According to SCAN+rVV10, Pb2Si3Ge5 [R3m] (on the lattice of Sn2Si3Ge5) has a calculated band gap of 0.00 eV.